Calculated properties

TiAl<sub>2</sub>MgO<sub>6</sub> (space group P2<sub>1</sub>/c)
functional: r2SCAN
formation energy from the elements: -3.2 eV atom⁻¹

CaAg2WS4 (space group P-1)
functional: r2SCAN
formation energy from the elements: -0.9 eV atom⁻¹

YNiSb (space group F-43m)
functional: r2SCAN
formation energy from the elements: -1.0 eV atom⁻¹

CuTaO3 (space group C2/m)
functional: r2SCAN
formation energy from the elements: -2.3 eV atom⁻¹

Mo<sub>5</sub>O<sub>12</sub> (space group R-3c)
functional: r²SCAN+U
formation energy from the elements: -2.0 eV atom⁻¹

HfBa<sub>3</sub>O<sub>5</sub> (space group Amm2)
functional: r2SCAN
formation energy from the elements: -3.3 eV atom⁻¹

MnTi25O52 (space group I-4)
functional: r²SCAN+U
formation energy from the elements: -3.2 eV atom⁻¹

WSnRaO<sub>6</sub> (space group Pc)
functional: r2SCAN
formation energy from the elements: -2.4 eV atom⁻¹

K<sub>3</sub>SiTe<sub>3</sub> (space group C2/m)
functional: r2SCAN
formation energy from the elements: -1.0 eV atom⁻¹

Ag4CoS3 (space group P-1)
functional: r²SCAN+rVV10
formation energy from the elements: -0.1 eV atom⁻¹

CoSnNbO6 (space group P-31c)
functional: r²SCAN+U+rVV10
formation energy from the elements: -2.1 eV atom⁻¹

VBO4 (space group I-4)
functional: HSE06
formation energy from the elements: -2.4 eV atom⁻¹

Au<sub>2</sub>MgS<sub>2</sub> (space group Pna2<sub>1</sub>)
functional: r²SCAN+rVV10
formation energy from the elements: -0.6 eV atom⁻¹

SnNi<sub>2</sub>PbO<sub>6</sub> (space group R3)
functional: r²SCAN+U
formation energy from the elements: -1.4 eV atom⁻¹

Ga<sub>2</sub>O<sub>3</sub> (space group P6<sub>3</sub>mc)
functional: r2SCAN
formation energy from the elements: -2.1 eV atom⁻¹
lab value: Ga2O3 (C2/m): formation enthalpy = -1089 kJ/mol (298.15 K)

RbCeHgO3 (space group Pmmn)
functional: r2SCAN
formation energy from the elements: -2.3 eV atom⁻¹